Computed values

- ZnPb4S4Se (R3m, no. 160): mBEEF (remark: doubtful: it includes the strain energy of another functional's geometry) ΔHf -0.49 eV atom⁻¹
- GaAl6NAs6 (Cm, no. 8), under uniaxial strain of +1.2% in the [100] direction: hybrid DFT (HSE06) calculated smallest direct gap 1.040 eV